First-principles data

## LaGa$_2$Bi intermetallic (P4/mmm)
r2SCAN+rVV10 results
unscreened Drude plasma energy: 5.17 eV
minimum unscreened plasma energy over polarizations: 5.00 eV
first (lowest) plasmon energy: 13.11 eV
−Re(ε)/Im(ε) at a wavelength of 633 nm: 0.94
solar absorptance α$_s$ (opaque): 27 %
fraction of daylight transmitted by a 10-nm-thick film: 21 %

## HgV$_2$Te$_4$ (mercury vanadium telluride) (C2/m)
r2SCAN+rVV10 results
V$_{zz}$(V): -2.40 ×10²¹ V/m²
η$_Q$(V): 0.29
V quadrupolar coupling constant C$_Q$ (absolute value): 3.02 MHz
highest ν$_{NQR}$(V): 0.641 MHz

## Pd$_4$AgSb (palladium silver antimonide) (C2/m)
DFT (r2SCAN) results
reflectivity for light of wavelength 450 nm: 51 %
reflectivity for light of wavelength 550 nm: 58 %
reflectivity for light of wavelength 633 nm: 62 %
reflectivity for light of wavelength 650 nm: 63 %

## Eu$_3$SnI$_8$ (europium tin iodide) (R$\bar{3}$m)
r2SCAN+rVV10 results
in-plane (ab) hole effective mass: 12 m_e

## BaRh$_3$In$_2$ intermetallic (P6/mmm)
DFT (r2SCAN) results
imaginary part of the interband dielectric function at 3 eV: 6.7
imaginary part of the interband dielectric function at 5 eV: 4.7

## C$_{12}$H$_{14}$Br$_2$CdN$_2$ (P2$_1$/c)
r2SCAN+rVV10 results
V$_{zz}$(N): -7.05 ×10²¹ V/m²
η$_Q$(N): 0.25
N quadrupolar coupling constant C$_Q$ (absolute value): 3.48 MHz
highest ν$_{NQR}$(N): 2.83 MHz
V$_{zz}$(Cd): -6.51 ×10²¹ V/m²
η$_Q$(Cd): 0.32

## Sr5BiAs2 (I4/mcm)
r2SCAN+rVV10 results
V$_{zz}$(Bi): -7.93 ×10²¹ V/m²
η$_Q$(Bi): 0.00
Bi quadrupolar coupling constant C$_Q$ (absolute value): 80.9 MHz
highest ν$_{NQR}$(Bi): 13.5 MHz
V$_{zz}$(As): -4.35 ×10²¹ V/m²
η$_Q$(As): 0.38

## CsAlF$_4$·2H$_2$O (C2/c)
DFT (r2SCAN) results
Al quadrupolar coupling constant C$_Q$ (absolute value): 4.31 MHz
highest ν$_{NQR}$(Al): 1.27 MHz
V$_{zz}$(O): -13.7 ×10²¹ V/m²
η$_Q$(O): 0.60
O quadrupolar coupling constant C$_Q$ (absolute value): 8.49 MHz
highest ν$_{NQR}$(O): 2.40 MHz

## C15 TiCo$_2$ (Fd$\bar{3}$m)
DFT (r2SCAN) results
saturation magnetic polarisation J$_s$: 0.64 T
spin polarisation P(E$_F$): -18 %

## Rb$_3$Sr$_2$NpO$_6$ (rubidium strontium neptunium oxide) (C2/m)
r2SCAN shifted to the HSE06 gap results
energy at which direct absorption first reaches 1 per micrometre: 3.23 eV
calculated excess of the optical onset over the energy gap: 0.18 eV
energy at which direct absorption first reaches 10 per micrometre: 5.38 eV
direct absorption coefficient at 589 nm: 0.00 per μm
ideal solar cell efficiency η (thickness L = 0.5 μm, direct absorption): 1.4 %

## CeP$_2$Se$_6$ (P4$_2$/m)
hybrid DFT (HSE06) results
calculated band-gap energy: 1.4 eV

## Sr2Pd6InSb (C2/m)
DFT (r2SCAN) results
real dielectric function ε$_1$(633 nm): 0.33
imaginary permittivity ε″ at 633 nm: 17

## K$_2$YPuO$_6$ (potassium yttrium plutonium oxide) (Fm$\bar{3}$m)
r2SCAN+U results
mean atomic volume: 15 Å³/atom

## CsLaTiS$_4$ (cesium lanthanum titanium sulfide) (P2$_1$/m)
r2SCAN+rVV10 results
mean Bader atomic volume of cesium: 39.1 Å3
mean Bader atomic volume of lanthanum: 21.4 Å3
mean Bader atomic volume of titanium: 9.8 Å3
mean Bader atomic volume of sulfur: 33.7 Å3

## ordered Hf$_{0.5}$Zr$_{0.5}$Ta$_2$ (F$\bar{4}$3m)
DFT (r2SCAN) results
d ln M/d ln V: 7.63
bulk modulus under hydrostatic loading: 150 GPa

## AgHfO(PO$_4$) (C2/c)
DFT (r2SCAN) results
formation energy relative to the convex hull: 41 meV/atom
cohesive energy E$_c$: 5.90 eV atom⁻¹
density: 6.29 g/cm³
formation enthalpy with spin-orbit coupling: -2.541 eV atom⁻¹